{"formula": "[AlF3(OH)]− in water", "case": "singlet, tetrahedral structure", "xc": "B3LYP-D4/C-PCM with no outer waters", "highest harmonic frequency [cm-1]": 3843}
{"formula": "aqueous species Mn(O2)(H2O)4⁺", "case": "distorted octahedral, quintet, ligand bound by 2 O; ligand, in any protonation state: peroxide", "xc": "B3LYP-D4/C-PCM with no outer waters", "remark": "spin-contaminated", "highest harmonic frequency [cm-1]": 3828}